Simulation summary

Q: What does DFT (LDA) give for Ga<sub>2</sub>AlPAs<sub>2</sub> (space group Cm, monoclinic)?
A: The atomic volume is 21.4 Å3/atom.

Q: What does DFT (r2SCAN) give for Ti<sub>2</sub>TaAl<sub>9</sub> (space group Fmmm, orthorhombic)?
A: The lattice constant a is 5.409 Å, the unit-cell parameter b is 8.558 Å, the unit-cell edge length c is 16.22 Å, the crystallographic density D<sub>x</sub> is 4.595 g/cm3 and the mean NN distance is 2.695 Å.

Task: estimate the DFT-PBEsol result for YLaAl<sub>2</sub>O<sub>6</sub> (space group R-3, rhombohedral).
Answer: frequency of the lowest Γ-point optical mode (negative values denote imaginary frequencies) 116.9 cm⁻¹, average high-frequency dielectric constant 3.619, mean long-wavelength refractive index 1.903 and Δn (n<sub>e</sub> − n<sub>o</sub>) 0.054

Task: estimate the GFN1-xTB (tight binding) result for Si4GeSn3 (space group P2) (remark: without LO-TO splitting).
Answer: ω<sub>max</sub>(Γ) 453 cm⁻¹

Task: estimate the vdW-DF3-opt1 result for Cd<sub>2</sub>SrBr<sub>6</sub> (space group P-62m, hexagonal) (remark: without LO-TO splitting).
Answer: ω<sub>max</sub>(Γ) 162 cm⁻¹

Task: estimate the hybrid DFT (HSE06) result for YC (space group Cmcm, orthorhombic).
Answer: calculated bandgap 0.00 eV

Task: estimate the DFT-PBEsol result for D022 MoNi<sub>3</sub>.
Answer: frequency of the lowest Γ-point optical mode (negative values denote imaginary frequencies) 197.4 cm⁻¹

Task: estimate the WC result for TlScF6 (space group R-3) (+3.6% uniaxial strain along [0001], other dimensions held).
Answer: calculated E<sub>g</sub>^dir 4.155 eV

Task: estimate the PET-MAD-S 1.6 (machine-learned potential) result for B<sub>4</sub>P<sub>2</sub>AsSb (space group Pmm2, orthorhombic).
Answer: Debye temperature from elastic constants 709.6 K

Q: What does DFT-PBEsol give for IrAl<sub>5</sub> (space group Pmmm, orthorhombic) (+0.8% biaxial strain in the (010) plane) (remark: without LO-TO splitting)?
A: The ω<sub>max</sub>(Γ) is 397 cm⁻¹.

Q: What does LAK give for MgZnSe<sub>2</sub> (space group P3m1, trigonal)?
A: The orientationally averaged effective hole mass (harmonic average) is 0.462 m₀.

Task: estimate the DFT-PBEsol result for LuTe (space group P-6m2).
Answer: C<sub>13</sub> 50.18 GPa, C<sub>33</sub> 146.5 GPa, C<sub>44</sub> 65.85 GPa, Poisson's ratio (Voigt–Reuss–Hill average) 0.244, longitudinal wave speed c<sub>L</sub> in a polycrystal 3.671 km s⁻¹ and transverse wave speed c<sub>T</sub> in a polycrystalline solid 2.135 km s⁻¹

Q: What does DFT (LDA) give for ScHfO2 (space group P63/mmc)?
A: The ΔE<sub>f</sub> is -3.02 eV per atom.

Task: estimate the hybrid DFT (HSE06) result for YbNi<sub>4</sub>Cd (space group F-43m, cubic) (-1% biaxial strain in the (111) plane).
Answer: DOS within ~0.2 eV of E<sub>F</sub> 0.549 states/eV per atom, energy relative to the unstrained structure 1.909 meV per atom and mean biaxial stress (tension positive) -2.297 GPa

Q: What does DFT (r2SCAN) give for Hg<sub>2</sub>Zn<sub>3</sub>S<sub>3</sub>Te<sub>2</sub> (space group R3m, rhombohedral) (on the lattice of Cd2Zn3S3Te2)?
A: The mean NN distance is 2.447 Å and the average of the 4 shortest interatomic distances from the Hg site is 2.660 Å.

Task: estimate the rVV10 result for N<sub>2</sub>S<sub>3</sub>O<sub>2</sub> (space group C2/c, monoclinic).
Answer: ΔE<sub>f</sub> -0.22 eV per atom

Task: estimate the SevenNet-0 (machine-learned potential) result for InSb (space group Cmcm, orthorhombic) (+3.6% biaxial strain in the (010) plane, other dimensions held) (remark: doubtful).
Answer: energy relative to the unstrained structure 16.57 meV per atom and mean biaxial stress (tension positive) 2.241 GPa

Q: What does DFT (r2SCAN) give for LaAgInGa2 (space group Imm2)?
A: The electron-phonon coupling constant λ is 0.293 and the electron mean free path (EMFP) at 300 K is 11.94 nm.

Task: estimate the DFT-PBEsol result for Mo2IrRh (space group Cmmm).
Answer: Poisson's ratio (Voigt–Reuss–Hill average) 0.262, longitudinal wave speed c<sub>L</sub> in a polycrystal 6.315 km s⁻¹, transverse wave speed c<sub>T</sub> in a polycrystalline solid 3.587 km s⁻¹ and Debye temperature from elastic constants 487.9 K

Task: estimate the DFT (r2SCAN) result for monoclinic Ga<sub>2</sub>S<sub>3</sub> (-1% uniaxial strain along [010]).
Answer: energy relative to the unstrained structure 0.393 meV per atom and σ<sub>uniaxial</sub> (tensile > 0) -0.574 GPa

Q: What does r2SCAN+rVV10 give for Mg<sub>2</sub>CoZn<sub>2</sub>Hg (space group C2/m, monoclinic) (on the lattice of Mg2CoZn2Cu)?
A: The calculated bandgap is 0.00 eV.

Q: What does hybrid DFT (HSE06) give for YCuMo<sub>2</sub>O<sub>8</sub> (space group P-1, triclinic)?
A: The frequency of the lowest Γ-point optical mode (negative values denote imaginary frequencies) is 56.54 cm⁻¹.

Task: estimate the DFT (LDA) result for ZrAuGa (space group P6<sub>3</sub>mc, hexagonal).
Answer: atomic volume 17.8 Å3/atom

Q: What does hybrid DFT (HSE06) give for HfZr2NbN4 (space group Pmmm)?
A: The DOS within ~0.2 eV of E<sub>F</sub> is 0.262 states/eV per atom.

Task: estimate the DFT (r2SCAN) result for rock-salt ZnO (space group Fm-3m) (+1.5% uniaxial strain along [001], other dimensions held).
Answer: mean NN distance 2.139 Å, shortest bond length from Zn to its first coordination sphere 2.139 Å and longest Zn–X distance (X = first-shell neighbor) 2.171 Å

Q: What does DFT (r2SCAN) give for KRbHgTe (space group F-43m, cubic)?
A: The electron band mass is 0.39 m₀.

Task: estimate the B1WC result for Mg<sub>2</sub>Cd<sub>2</sub>Se<sub>3</sub>Te (space group Cm, monoclinic).
Answer: calculated E<sub>g</sub>^dir 0.826 eV

Q: What does DFT-PBEsol give for TaAu<sub>3</sub>Zn<sub>2</sub> (space group P4/mmm, tetragonal)?
A: The frequency of the lowest Γ-point optical mode (negative values denote imaginary frequencies) is 46.71 cm⁻¹, the phonon-limited in-plane resistivity ρ<sub>ab</sub> at 300 K is 9.181 uOhm cm, the phonon-induced electrical resistivity in the c direction at 300 K is 18.72 uOhm cm, the electron-phonon coupling constant λ is 0.398 and the electron mean free path (EMFP) at 300 K is 9.594 nm.

Task: estimate the DFT (r2SCAN) result for MoAu<sub>5</sub> (space group Cmmm, orthorhombic) (remark: not the ground state).
Answer: DOS within ~0.2 eV of E<sub>F</sub> 0.487 states/eV per atom, spin polarization around the Fermi energy 8.21 % and maximum local spin moment 2.559 μB

Q: What does DFT-PBEsol give for NaLi<sub>3</sub>Sr<sub>2</sub>Se<sub>4</sub> (space group Cm, monoclinic)?
A: The atomic volume is 23.8 Å3/atom.

Task: estimate the SCAN+rVV10 result for LaAg<sub>2</sub>Al<sub>2</sub> (space group I4/mmm, tetragonal) (-0.75% biaxial strain in the (110) plane).
Answer: atomic volume 20.8 Å3/atom

Q: What does hybrid DFT (HSE06) give for Ir<sub>4</sub>Ni (space group I4/m, tetragonal)?
A: The ΔE<sub>f</sub> is 0.06 eV per atom.